1. RbAgF2 [R-3m, No. 166]: DFT-r2SCAN lowest optical phonon at the zone centre (negative if imaginary) 72.88 cm⁻¹
2. TiCoSi [P-62m], +2.4% uniaxial strain along [11-20]: PET-MAD-S 1.6 (machine-learned potential) lowest optical phonon at the zone centre (negative if imaginary) 70.62 cm⁻¹
3. ZrFe4Au [F-43m, No. 216]: MACE-MPA-0 (machine-learned potential) lowest optical phonon at the zone centre (negative if imaginary) 98.18 cm⁻¹
4. ditantalum silicide (Ta2Si) [P-3m1, No. 164], biaxial ε∥ = -3%, (10-10) plane: DFT (LDA) lowest optical phonon at the zone centre (negative if imaginary) 128.0 cm⁻¹
5. In3Sc2Os [P4/mmm, No. 123]: DFT-PBEsol lowest optical phonon at the zone centre (negative if imaginary) 18.44 cm⁻¹
6. Cu2InAlOSe3 [P1, No. 1]: DFT-PBEsol lowest optical phonon at the zone centre (negative if imaginary) 43.71 cm⁻¹
7. SrZn2O3 [Immm, No. 71]: MACE-MPA-0+D3(BJ) (machine-learned potential) lowest optical phonon at the zone centre (negative if imaginary) 84.64 cm⁻¹
8. β-selenium(IV) oxide, +1.6% (001) biaxial strain, out-of-plane dimension fixed: rVV10 lowest optical phonon at the zone centre (negative if imaginary) 20.04 cm⁻¹
9. AgCd2InS4 [I-42m, No. 121], biaxial ε∥ = -3%, (001) plane: DFT-HSE06 lowest optical phonon at the zone centre (negative if imaginary) 45.25 cm⁻¹
10. TaNb2Mo5 [I4/mmm]: DFT-PBEsol lowest optical phonon at the zone centre (negative if imaginary) 153.3 cm⁻¹, resistivity from phonons at 300 K (in the basal plane) 4.390 μΩ cm, resistivity from phonons at 300 K (along c) 4.417 μΩ cm, electron-phonon coupling constant λ 0.254, electrons' mean free path at 300 K 17.80 nm
11. ScAl4P5 [I-4]: GFN1-xTB (tight binding) lowest optical phonon at the zone centre (negative if imaginary) 106.0 cm⁻¹
12. CoGaSn [F-43m, No. 216]: N12 lowest optical phonon at the zone centre (negative if imaginary) 166.2 cm⁻¹
13. Si2STeSe2 [Cm, No. 8]: DFT (LDA) lowest optical phonon at the zone centre (negative if imaginary) 49.43 cm⁻¹
14. MgCd5S6 [C222, No. 21]: DFT-PBEsol lowest optical phonon at the zone centre (negative if imaginary) 51.15 cm⁻¹, mean electronic relative permittivity 5.861, long-wavelength refractive index (mean over directions) 2.421
15. La2AgGa3 [P3m1, No. 156], external pressure of 1.5 GPa: DFT-PBEsol lowest optical phonon at the zone centre (negative if imaginary) 88.70 cm⁻¹
16. RbNbCl6 [R-3, No. 148], external pressure of 8 GPa: GAM lowest optical phonon at the zone centre (negative if imaginary) 81.79 cm⁻¹, mean electronic relative permittivity 4.530, long-wavelength refractive index (mean over directions) 2.128, birefringence (extraordinary less ordinary index) -0.002